DFT results

SrCaMg2Ag4 [Pmm2, No. 25], +2.4% biaxial strain in the (010) plane; PET-MAD-S 1.6 (machine-learned potential); V/N: 25 Å³/atom
LiMoPO [Pmma, No. 51], +1.2% biaxial strain in the (100) plane; revTPSS; N(E) within ~0.2 eV of EF: 0.627 states/eV per atom
Ba5As2OSe [P4/mmm]; HSE06 hybrid DFT; elastic stiffness coefficient c33: 73.58 GPa; elastic stiffness coefficient c44: 19.98 GPa; Hill-averaged Poisson ratio: 0.253; polycrystalline longitudinal sound velocity: 3.748 km/s; polycrystalline transverse sound velocity: 2.155 km/s; Debye temperature (elastic): 218.9 K
Pd6SiSb [P4/mmm]; DFT (PBEsol); N(E) within ~0.2 eV of EF: 0.406 states/eV per atom